| crystal | space group | system | theory | remark | DOS within ~0.4 eV of EF [states/eV per atom] |
|---|---|---|---|---|---|
| trigonal Ti3TaGa2C2 | P3m1, No. 156 | Si on the C site (Si_C) (next to 6 Ti), site fraction 1/8 | vdW-DF3-opt2 | - | 0.401 |
| alpha′-Ag3In | Pm-3m | Bi substituting for In, 1 in 8 | PBEsol+D3(BJ) | doubtful | 0.328 |
| tetragonal LaFeIrSi2 | I-4m2, No. 119 | Ca on the La site (Ca_La), site fraction 1/5 | PBEsol | - | 0.586 |
| orthorhombic Ba2Ag4InSn3 | C222, No. 21 | Al on the Sn site (Al_Sn) (5-fold site), site fraction 1/9 | r2SCAN | - | 0.486 |